Simulation summary

formula & system & functional & remark & adsorption energy, with more negative values meaning stronger binding [eV] & shift in adsorption energy vs. the clean surface (positive if weaker) [eV] \\
\hline
NH$_{3}$ adsorbed on the Ru(0001) surface precovered with 5.9 × 10^14 C$_{2}$H$_{5}$/cm² & in-plane cell area 1.02 nm² & RPBE//rev-vdW-DF2 & the same calculation in rev-vdW-DF2 missed its lab check on clean surfaces & 0.19 & 0.84 \\
CH3CH2OH adsorbed on Mo(110) precovered with 8.0 Cl per nm² & 1.12 nm² cell & rev-vdW-DF2 & this method missed its lab check on clean surfaces & -0.59 & 0.33 \\